DFT-LDA gives Sc4Te3Se (space group Cmmm) (-1.2% uniaxial strain along [100]) a calculated bandgap energy of 0.00 eV.
PET-OMat-S (machine-learned potential) gives Eu3Zn6Al3SiGe2 (space group #5) (remark: without LO-TO splitting) an ω_max(Γ) of 336 cm-1.